Simulation summary

We ran DFT-r2SCAN on the (0001) surface of Sc2AsSe (space group P63/mmc) (ending in half a plane of Se over Sc) and found that its Se surface-atom displacement along the outward normal, referenced to the slab center is -0.10 Å.
We ran PBE0 on the Ti_{Al}–Ga_{Al} complex in wurtzite AlN and found that its pairing energy for (Ga_{Al}-Ti_{Al})^1+ from Ga_{Al}^0 + Ti_{Al}^1+ (positive if bound) is 0.02 eV, its pairing energy for (Ga_{Al}-Ti_{Al})^0 from Ga_{Al}^0 + Ti_{Al}^0 (positive if bound) is 0.00 eV and its pairing energy for (Ga_{Al}-Ti_{Al})^1- from Ga_{Al}^0 + Ti_{Al}^1- (positive if bound) is -0.03 eV.
We ran DFT-r2SCAN on a dilute Sn solute in A15 Mo3Al (space group Pm-3n) (remark: it replaces Al; with a chemical potential of -1.03 eV for the replaced atom) and found that its heat of solution with respect to the pure elemental solute is 0.26 eV.
When neutral V_{Rh} in Rh4La3Ge4 (space group Immm, No. 71) (4j site at (0.5, 0, 0.1), Rh-rich conditions) is calculated with DFT-r2SCAN, the formation energy of the unrelaxed defect is 1.46 eV and the total magnetic moment change ΔM is 0.0 μB.
When fresnoite-type VBa2Si2O8 is calculated with r2SCAN+U, the calculated energy gap is 2.42 eV.
When Ta migration by the interstitial mechanism in Si (space group Fd-3m) (diamond-cubic, charge +1, unpaired electrons: 2) is calculated with DFT-HSE06, the 3D migration barrier is 2.32 eV.
We ran DFT-r2SCAN on neutral V_{Ge} in CrSi2-type TaGe2 (Ge-rich limit) and found that its formation enthalpy is 0.86 eV.
We ran r2SCAN+rVV10 on 1T-TiSeS (space group P3m1) and found that its ΔHf is -1.41 eV per atom.
We ran r2SCAN+rVV10 on the In2AgAsTe2(116) surface (space group I-4m2, No. 119) (In2AgAsTe2 termination above In2AgAsTe2) and found that its E_surf is 0.47 J/m².
We ran DFT-HSE06 on the ordered BeTe0.5Se0.5(100) surface (space group P-4m2, No. 115) (BeTe termination above BeSe, from the bulk band edges) and found that its conduction band minimum below the vacuum level is 3.35 eV.
We ran r2SCAN with HSE06 band edges on interstitial H in beta-Al2TiO5 (space group Cmcm) and found that its E(1+/0) - E_VBM is 3.85 eV, its E_CBM - E(1+/0) is 0.90 eV, its E(0/1-) - E_VBM is 4.11 eV and its E_CBM - E(0/1-) is 0.64 eV.
When the scheelite-type TcAgO4(112) surface (O termination above O, O and O, from the bulk band edges) is calculated with DFT-r2SCAN, the valence band maximum below the vacuum level is 7.33 eV.